First-principles data

With r²SCAN, we obtain for CaCu4Pd8 (I4/mmm, tetragonal) a DOS at the Fermi level of 0.65 per eV per atom.

Calculations on Sc2Nb4In3C3 (C2/c) with r²SCAN yield a DOS at the Fermi level of 0.45 per eV per atom.

Calculations on AlMg3Sn4Sr2 (P-4m2, tetragonal) with r²SCAN yield a DOS at the Fermi level of 0.20 per eV per atom.

Calculations on ScAl2Sn (I4/mmm) with r²SCAN yield a DOS at the Fermi level of 0.31 per eV per atom.

With r²SCAN, we obtain for VAs (vanadium arsenide) (Cmcm, orthorhombic) a DOS at the Fermi level of 0.54 per eV per atom.

Calculations on Al3Hf3NiPd2 (P-62m, hexagonal) with r²SCAN yield a DOS at the Fermi level of 0.25 per eV per atom.

Calculations on CoGa3Y2 (Cm, monoclinic) with r²SCAN yield a DOS at the Fermi level of 0.44 per eV per atom.

Calculations on AuNSr3 (Pm-3m, cubic) with r2SCAN+rVV10 yield a DOS at the Fermi level of 0.49 per eV per atom.

With r²SCAN, we obtain for Ga6La2Ni3 (P-62m, hexagonal) a DOS at the Fermi level of 0.52 per eV per atom.

With r²SCAN, we obtain for NiRuScSi2 (I-4m2, tetragonal) a DOS at the Fermi level of 0.47 per eV per atom.

With r²SCAN, we obtain for NbRu3Sc2 (Cmmm, orthorhombic) a DOS at the Fermi level of 0.29 per eV per atom.

Calculations on Rh3Si5Y2 (C2/c, monoclinic) with r²SCAN yield a DOS at the Fermi level of 0.38 per eV per atom.

With r²SCAN, we obtain for Au2BiCa5 (I4/mcm, tetragonal) a DOS at the Fermi level of 0.50 per eV per atom.

Calculations on Ba6In2Ir (P21/c, monoclinic) with r²SCAN yield a DOS at the Fermi level of 0.40 per eV per atom.

With r²SCAN, we obtain for La3Rh2Sn7 (Cmmm, orthorhombic) a DOS at the Fermi level of 0.52 per eV per atom.

Calculations on Cu2La6Zn (Immm, orthorhombic) with r²SCAN yield a DOS at the Fermi level of 1.14 per eV per atom.